DFT results

the first transition state in the aqueous oxidation of the Si-Si bond of SiF3-SiH2SiH3 (a cluster model of silicon) by peracetic acid (3 further explicit waters, etchant at 1 mol/L, multistep oxidation; at this point: Si-O forms and H transfer) was studied in ωB97M-V/SMD//B3LYP-D4, where its Si-Si Wiberg bond order (bond to the leaving group) equals 0.91, its intrinsic atomic orbital charge on the central Si equals 1.65 e, its intrinsic atomic orbital charge on the leaving Si equals 0.13 e and its Si-O Wiberg bond order (forming bond) equals 0.28. the second transition state in the aqueous oxidation of the Si-Si bond of Si(NH2)3-SiH3 (a cluster model of silicon-rich nitride) by HO2⁻ (3 further explicit waters, etchant at 1 mol/L, multistep oxidation; at this point: Si-O forms, Si-Si breaks and O-O breaks) was studied in ωB97M-V/SMD//B3LYP-D4, where its Si-Si Wiberg bond order (bond to the leaving group) equals 0.60, its intrinsic atomic orbital charge on the central Si equals 1.49 e and its intrinsic atomic orbital charge on the leaving Si equals 0.17 e. Within ωB97M-V/SMD//B3LYP-D4, the third transition state in the aqueous cleavage of the Si-Si bond of SiF2-Si on an edge of a ten-atom cage cut from silicon and capped with H, as on a (100) face (a cluster model of silicon) by NH2O⁻ (3 further explicit waters, etchant at 1 mol/L, associative path; at this point: H transfer) is found to have a Si-Si Wiberg bond order (bond to the leaving group) of 0.75, an intrinsic atomic orbital charge on the central Si of 1.32 e and an intrinsic atomic orbital charge on the leaving Si of -0.12 e. Within ωB97M-V/SMD//B3LYP-D4, the fifth intermediate in the aqueous oxidation of the Si-Si bond of SiF3-SiF3 (a cluster model of silicon) by H2O2 (3 further explicit waters, etchant at 1 mol/L, multistep oxidation; at this point: adduct) is found to have a Si-Si Wiberg bond order (bond to the leaving group) of 0.77, an intrinsic atomic orbital charge on the central Si of 1.60 e and an intrinsic atomic orbital charge on the leaving Si of 1.49 e. Within ωB97M-V/SMD//B3LYP-D4, the intermediate in the aqueous oxidation of the Si-Si bond of SiF3-SiH(SiH3)2 (a cluster model of silicon) by HO2⁻ (3 further explicit waters, etchant at 1 mol/L, multistep oxidation; at this point: adduct) is found to have a Si-Si Wiberg bond order (bond to the leaving group) of 0.83, an intrinsic atomic orbital charge on the central Si of 1.67 e, an intrinsic atomic orbital charge on the leaving Si of -0.10 e and a Si-O Wiberg bond order (new bond) of 0.56. the first intermediate in the aqueous cleavage of the Si-Si bond of SiH3-SiH3 (a cluster model of silicon) by NH2O⁻ (3 further explicit waters, etchant at 1 mol/L, associative path; at this point: adduct) was studied in ωB97M-V/SMD//B3LYP-D4, where its Si-Si Wiberg bond order (bond to the leaving group) equals 0.97, its intrinsic atomic orbital charge on the central Si equals 0.51 e, its intrinsic atomic orbital charge on the leaving Si equals 0.31 e and its Si-O Wiberg bond order (new bond) equals 0.33. Within ωB97M-V/SMD//B3LYP-D4, the second transition state in the aqueous oxidation of the Si-Si bond of SiH(SiH3)F-SiH3 (a cluster model of silicon) by H2O2 with NH3 (3 further explicit waters, etchant at 1 mol/L, its parts already together, multistep oxidation; at this point: Si-O forms, Si-Si breaks, O-O breaks and 2 H transfers) is found to have a Si-Si Wiberg bond order (bond to the leaving group) of 0.69, an intrinsic atomic orbital charge on the central Si of 0.93 e and an intrinsic atomic orbital charge on the leaving Si of 0.26 e. the second transition state in the aqueous oxidation of the Si-Si bond of SiH2(SiH3)-SiH3 (a cluster model of silicon) by HO2⁻ (2 further explicit waters, etchant at 1 mol/L, multistep oxidation; at this point: Si-O forms, Si-Si breaks, O-O breaks and H transfer) was studied in ωB97M-V/SMD//B3LYP-D4, where its Si-Si Wiberg bond order (bond to the leaving group) equals 0.69, its intrinsic atomic orbital charge on the central Si equals 0.16 e, its intrinsic atomic orbital charge on the leaving Si equals 0.66 e and its Si-O Wiberg bond order (forming bond) equals 0.19. Within ωB97M-V/SMD//B3LYP-D4, the transition state in the aqueous oxidation of the Si-Si bond of SiH-Si at a corner of a ten-atom cage cut from silicon and capped with H, as on a (111) face (a cluster model of silicon) by H2SO5 (3 further explicit waters, etchant at 1 mol/L, its parts already together, one-step oxidation; at this point: 2 Si-O bonds form, Si-Si breaks, O-O breaks and 2 H transfers) is found to have a Si-Si Wiberg bond order (bond to the leaving group) of 0.77, an intrinsic atomic orbital charge on the central Si of 0.01 e, an intrinsic atomic orbital charge on the leaving Si of 0.55 e and a Si-O Wiberg bond order (forming bond) of 0.14.